Computed values

- LiCuO (space group #139): optPBE-vdW computed band gap 1.49 eV
- MgGaBi (space group #216): LDA average volume per atom 25.3 Å^3/atom
- Lu2Pt2Ga (space group #12): HISS average DOS within approximately ±0.4 eV of the Fermi level 0.418 states/eV per atom
- WCu4 (space group #87): MACE-MPA-0 (machine-learned potential) (remark: doubtful: it relaxed to a cell whose proportions differ from the given one's by over 8%) formation energy from the elements 0.35 eV per atom
- Al7P6Sb (space group #160): PBEsol lowest optical-branch frequency at the BZ center (negative for an imaginary mode) 40.71 cm⁻¹
- Al2SiS (space group I-42d), -2% uniaxial strain along [100]: PBEsol lowest optical-branch frequency at the BZ center (negative for an imaginary mode) 106.7 cm⁻¹, directionally averaged lattice thermal conductivity κL at 300 K 20.66 W/(m·K), lattice thermal conductivity perpendicular to the c axis at 300 K 21.22 W/(m·K), phonon thermal conductivity along the c-axis at 300 K 19.54 W/(m·K), κl,avg (300 K, no isotope scattering) 20.79 W/(m·K)
- CsRb3Sr2Ca2As4 (space group #42), under 1.5 GPa pressure: r²SCAN maximum distance from Rb to its first-shell neighbors 3.410 Å, volumetric change -6.080 %
- Li2Ca4PNSe2 (space group #139): r²SCAN mass density 2.871 g/cm^3, average nearest-neighbor distance 2.418 Å, lattice parameter a 7.219 Å, c-axis length 8.370 Å, mean separation ⟨d⟩ between nitrogen and its 2 closest neighbors 1.904 Å, mean separation ⟨d⟩ between phosphorus and its 2 closest neighbors 2.281 Å
- CsRb2As (space group #225): HSE12s computed smallest direct gap 1.377 eV, hole effective mass (harmonic mean over directions) 0.884 m₀, VRH shear modulus G 6.71 GPa, Hill-averaged Young's modulus 17.61 GPa, C11 20.57 GPa, C12 13.18 GPa
- Hg4Zn4Se7S (space group #1): PBEsol average volume per atom 24.9 Å^3/atom
- In2Al3AsBi4 (space group #160), using the In2Al3AsSb4 cell parameters: HISS average DOS within approximately ±0.2 eV of the Fermi level 0.022 states/eV per atom
- Bi2O2S (space group #58): r²SCAN one-third of the trace of the high-frequency dielectric tensor 9.201, direction-averaged n(0) 3.033
- GaB3N4 (space group Pm), on the lattice of ScB3N4: PBEsol (remark: without LO-TO splitting) highest-frequency Γ mode without LO–TO splitting 1141 cm⁻¹
- Zr2SSeTe2 (space group #156): r²SCAN+D3(BJ) average DOS within approximately ±0.2 eV of the Fermi level 0.380 states/eV per atom
- Na2AgTlCl6 (space group #146): PET-OMat-S (machine-learned potential) VRH shear modulus G 7.36 GPa, Hill-averaged Young's modulus 20.17 GPa, C11 36.81 GPa, C12 21.89 GPa, C13 20.14 GPa, C33 36.24 GPa
- AlScIn2N4 (space group Cmmm): TM electron effective mass 0.16 m₀
- YAuC2 (space group #38): PBEsol (remark: doubtful: it relaxed to a cell whose proportions differ from the given one's by over 8%) lowest optical-branch frequency at the BZ center (negative for an imaginary mode) -252.9 cm⁻¹
- Pt4NiAu (space group #123): MACE-MPA-0 (machine-learned potential) C44 63.48 GPa, ν_VRH 0.379, polycrystalline P-wave velocity 3.973 km s⁻¹, vt (polycrystal) 1.754 km s⁻¹, ΘD (elastic) 237.4 K
- MgCu2GeTeSe3 (space group #8): PBEsol VRH shear modulus G 21.78 GPa, Hill-averaged Young's modulus 58.32 GPa, maximum zone-centre phonon frequency ω_max of the modelled cell 279.7 cm⁻¹, energy of mixing ΔE_mix (reference states: MgCu2GeSe4 and MgCu2GeTe4, both in space group I-42m) 8.939 meV/atom, ν_VRH 0.339, polycrystalline P-wave velocity 4.152 km s⁻¹
- GaAl3PAs3 (space group #38): r²SCAN lowest optical-branch frequency at the BZ center (negative for an imaginary mode) 76.86 cm⁻¹, directionally averaged lattice thermal conductivity κL at 300 K 47.13 W/(m·K), κl,avg (300 K, no isotope scattering) 47.93 W/(m·K)
- ZnCuIr4Sn4 (space group #12): PBEsol formation energy from the elements -0.14 eV per atom
- Mo3SSe4Te (space group #8), biaxially strained by -2.4% in the (100) plane: r²SCAN+D3(BJ) maximum distance from Se to its first-shell neighbors 2.544 Å, strain component in the direction normal to (100) 2.115 %
- CaCu2As2 (space group #164): r²SCAN lattice parameter a 3.960 Å, c-axis length 7.033 Å, mass density 5.511 g/cm^3, average nearest-neighbor distance 2.513 Å
- Ga2NP (space group #160), biaxially strained by -1.5% in the (0001) plane: PBEsol average volume per atom 15.1 Å^3/atom